At the DFT (r2SCAN) level, CsSc6Te8 in P2/m shows a γ (most stable face and termination) of 0.16 J m⁻² and a work function Φ for the most stable facet and termination of 1.22 eV.
At the r2SCAN+rVV10 level, CaHf2N3 in Immm, orthorhombic shows a γ (most stable face and termination) of 1.30 J m⁻² and a work function Φ for the most stable facet and termination of 1.56 eV.